{"formula": "WPd2Au", "sg": "R-3m, no. 166", "xc": "r²SCAN", "product of resistivity and electron mean free path along the least favourable axis [×10⁻¹⁶ Ω m²]": 13.6}
{"formula": "K2Cu(SO4)Cl2", "sg": "Pnma", "xc": "r2SCAN+U", "electric field gradient (EFG) V_zz at copper nuclei [×10²¹ V/m²]": -13.6, "quadrupole asymmetry parameter for copper": 0.05, "abs(C_Q) for Cu [MHz]": 72.1, "frequency of the uppermost Cu NQR line [MHz]": 36.1, "electric field gradient (EFG) V_zz at sulfur nuclei [×10²¹ V/m²]": 2.19, "quadrupole asymmetry parameter for sulfur": 0.82}
{"formula": "Tl2NiPd3Se6", "sg": "P-3m1, no. 164", "xc": "r2SCAN shifted to the HSE06 gap + spin-orbit coupling", "long-wavelength refractive index": 4.94, "ε_∞": 24.4, "refractive index at 589 nm": 3.95, "static electronic birefringence": 0.195, "refractive-index anisotropy at 589 nm": 0.245, "photon energy hν at the 1 per micron onset of direct absorption [eV]": 0.50}
{"formula": "CrFe3P4", "sg": "Pm, no. 6", "xc": "r²SCAN", "bulk elastic modulus [GPa]": 161}